DFT results

Calculations on FeCo4Ni8 in C2/m with r2SCAN yield an energy of the cheapest swap of two unlike atoms of -0.13 eV. Calculations on La3C2 in R-3m with r2SCAN+D4 yield a theoretical band gap of 0.00 eV. With r2SCAN, we obtain for a (021)-oriented Ag₂Mg₁₀Y surface in Fmmm a surface energy of 0.93 J/m2. Calculations on LaP3O9 in C2221 with HSE06 yield a theoretical band gap of 7.55 eV. With r2SCAN, we obtain for GaInAsP in R3m a theoretical band gap of 0.30 eV. With optB86b-vdW, we obtain for SiSeS in P2₁/c a net magnetic moment of 0.00 μB/atom. With r2SCAN, we obtain for the (001) surface of Ca2Rh3P3 in Immm a surface energy of 1.03 J/m2. Calculations on a (112̄0)-oriented GaNbTi surface in P6₃/mmc with the study of adsorption in HSE06+D4 (starting from r2SCAN's structures) yield an adsorption energy of O by HSE06+D4 of -3.08 eV. With r2SCAN, we obtain for Ru₃Hf₅ in P4/mmm a volume of 18.0 Å³/atom. With r2SCAN, we obtain for a (311̄)-oriented Cr₂Ti₂C₃ surface in C2/m a work function of 4.02 eV. Calculations on Ga₂Ag₂SeS₃ in C2 with r2SCAN yield a theoretical least direct gap of 1.39 eV. Calculations on protactinium(V) oxybromide in C2/m with r2SCAN+rVV10 yield a depth of the self-trapped hole's level of 1.41 eV and a hole self-trapping energy of 0.415 eV. With r2SCAN, we obtain for a (011)-oriented IrTi₅ surface in Cmmm a surface energy of 2.03 J/m2. Calculations on Pb2Ti3O8 in C2/m with DD-r2SCANH with spin-orbit coupling yield an excess of the least direct gap over the band gap by DD-r2SCANH of 0.22 eV. Calculations on CsAlO2 in Fd-3m with G₀W₀@r2SCAN (with r2SCAN's spin-orbit coupling added) yield a theoretical least direct gap by G0W0 with spin-orbit coupling of 7.50 eV and a theoretical excess of the least direct gap over the band gap by G0W0 with spin-orbit coupling of 0.00 eV. With r2SCAN, we obtain for CuAg₂PO₄ in P1 a bulk modulus of 79 GPa.